Calculated properties

crystal; symmetry; system; theory; result
Pb5Bi4Sn2Te11Se2; P-1; temperature: 600, bands: hse06; Boltzmann transport with scattering in proportion to the density of states (r2SCAN's bands fitted to HSE06's, with spin-orbit coupling); Seebeck coefficient α (no doping, 600 K, 1/τ ∝ DOS) -205 μV K⁻¹
cubic nickel diphosphide; Pa-3; temperature: 600, bands: hse06; Boltzmann transport with scattering in proportion to the density of states (r2SCAN's bands fitted to HSE06's, with spin-orbit coupling); Seebeck coefficient α (no doping, 600 K, 1/τ ∝ DOS) 86 μV K⁻¹
ScWB4; P2/m; temperature: 600, bands: hse06; Boltzmann transport with scattering in proportion to the density of states (r2SCAN's bands fitted to HSE06's, with spin-orbit coupling); Seebeck coefficient α (no doping, 600 K, 1/τ ∝ DOS) -57 μV K⁻¹
PtGeTe; Pca21; -; Boltzmann transport with scattering in proportion to the density of states (r2SCAN's bands fitted to HSE06's, with spin-orbit coupling); "Seebeck coefficient α (no doping, 600 K, 1/τ ∝ DOS) 88 μV K⁻¹; S (n-type, 10²¹ cm⁻³, 600 K, 1/τ ∝ DOS) -16 μV K⁻¹; p-type Seebeck coefficient S (p = 10²¹ cm⁻³, T = 600 K, τ⁻¹ ∝ DOS) 29 μV K⁻¹"
Ba3MgTe2S3; P63/m; temperature: 600, bands: hse06; Boltzmann transport with scattering in proportion to the density of states (r2SCAN's bands fitted to HSE06's, with spin-orbit coupling); Seebeck coefficient α (no doping, 600 K, 1/τ ∝ DOS) -586 μV K⁻¹
In4Te2S; Pnnm; temperature: 600, bands: hse06; Boltzmann transport with scattering in proportion to the density of states (r2SCAN's bands fitted to HSE06's, with spin-orbit coupling); Seebeck coefficient α (no doping, 600 K, 1/τ ∝ DOS) -339 μV K⁻¹
Bi2Te3 (dibismuth tritelluride); P-3m1; temperature: 600, bands: hse06; Boltzmann transport with scattering in proportion to the density of states (r2SCAN's bands fitted to HSE06's, with spin-orbit coupling); Seebeck coefficient α (no doping, 600 K, 1/τ ∝ DOS) -146 μV K⁻¹
Tl2CuZnScTe4; R3m; temperature: 600; scattering in proportion to the density of states in r2SCAN with spin-orbit coupling; Seebeck coefficient α (no doping, 600 K, 1/τ ∝ DOS) 181 μV K⁻¹
LiBaYCd3Sb4; P21/m; temperature: 600, bands: hse06; Boltzmann transport with scattering in proportion to the density of states (r2SCAN's bands fitted to HSE06's, with spin-orbit coupling); Seebeck coefficient α (no doping, 600 K, 1/τ ∝ DOS) 218 μV K⁻¹
Pd5As2Se8; C2/c; temperature: 600, bands: hse06; Boltzmann transport with scattering in proportion to the density of states (r2SCAN's bands fitted to HSE06's, with spin-orbit coupling); Seebeck coefficient α (no doping, 600 K, 1/τ ∝ DOS) -436 μV K⁻¹
TiSe3 (titanium triselenide); P21/m; -; Boltzmann transport with scattering in proportion to the density of states (r2SCAN's bands fitted to HSE06's, with spin-orbit coupling); "Seebeck coefficient α (no doping, 600 K, 1/τ ∝ DOS) 52 μV K⁻¹; S (n-type, 10²¹ cm⁻³, 600 K, 1/τ ∝ DOS) -60 μV K⁻¹; p-type Seebeck coefficient S (p = 10²¹ cm⁻³, T = 600 K, τ⁻¹ ∝ DOS) 50 μV K⁻¹"
BiSb3Te6; R-3m; temperature: 600, bands: hse06; Boltzmann transport with scattering in proportion to the density of states (r2SCAN's bands fitted to HSE06's, with spin-orbit coupling); Seebeck coefficient α (no doping, 600 K, 1/τ ∝ DOS) -14 μV K⁻¹